CoPt₈ in No. 139, +0.75% equibiaxial strain in (001) / r2SCAN+rVV10 / density of states within about 0.2 eV of the Fermi level 1.030 states/eV per atom / spin polarisation near the Fermi level -17.78 % / largest spin moment on one atom 2.339 μB / energy relative to the unstrained cell 1.399 meV/atom / mean in-plane stress, positive in tension 1.992 GPa
Ag₂CuAsTe₄ in No. 82 / mTASK / density of states within about 0.2 eV of the Fermi level 0.138 states/eV per atom
Rb₂AgBr₃Cl in No. 38 / r2SCAN / density of states within about 0.2 eV of the Fermi level 0.497 states/eV per atom
H₂I₃ in No. 43 / r2SCAN+D3(BJ) / density of states within about 0.2 eV of the Fermi level 0.495 states/eV per atom
Sc₂SnP in No. 166 / HSE06 / density of states within about 0.2 eV of the Fermi level 0.289 states/eV per atom / mean Fermi velocity 6.378 10⁵ m/s / shear modulus (Hill average) 44.82 GPa / Young's modulus (Hill average) 113.7 GPa / elastic constant C11 137.6 GPa / elastic constant C12 44.53 GPa
Sc₄SbTe₄ in No. 12, -3% [001] uniaxial strain / LDA / density of states within about 0.2 eV of the Fermi level 0.360 states/eV per atom / energy relative to the unstrained cell 5.087 meV/atom / uniaxial stress, positive in tension -2.132 GPa
MgZrZnSn in No. 47 / BLYP / density of states within about 0.2 eV of the Fermi level 0.375 states/eV per atom / mean Fermi velocity 6.136 10⁵ m/s
rocksalt NbC in No. 225, under +3.6% shear between [110] and [001] / LDA (VWN) / density of states within about 0.2 eV of the Fermi level 0.372 states/eV per atom / mean Fermi velocity 7.876 10⁵ m/s